At the PBEsol+SOC level, the (001) surface plane of Cl1 O4 P1 U1 (Cmcm) (thickness t = 3.5 Å) (remark: doubtful: differences from other cells or methods may come from unequal k-meshes, smearings or other settings) shows a net magnetic moment μ of 0.2 Bohr magnetons per atom.

According to DFT-r2SCAN, the (10-10) surface of Fe5Si (P-3m1) (6.8 Å film) has a net magnetic moment μ of 2.1 Bohr magnetons per atom.

According to DFT-HSE06, the (110) surface of Zr2TiAl (Fm-3m) (9.5 Å film) has a net magnetic moment μ of 0.8 Bohr magnetons per atom.

According to PBEsol+SOC, the (110) surface plane of Al3 Mn1 Ni2 (P4/mmm) (thickness t = 4.0 Å) has a net magnetic moment μ of 0.5 Bohr magnetons per atom.

According to rVV10, the (001) surface of UAs (Fm-3m) (14.2 Å film) (remark: doubtful) has a net magnetic moment μ of 1.2 Bohr magnetons per atom.

At the DFT-HSE06 level, Al3 Mn1 Sc3 Si2 (P-62m) (remark: not the ground state) shows a net magnetic moment μ of 0.3 Bohr magnetons per atom.

At the DFT-r2SCAN level, the (10-11) surface plane of Ca1 Ir2 O6 (P-31m) (thickness t = 9.9 Å) (remark: doubtful) shows a net magnetic moment μ of 0.1 Bohr magnetons per atom.

According to DFT-PBEsol, Al1 Cr1 F6 (R-3) has a net magnetic moment μ of 0.4 Bohr magnetons per atom.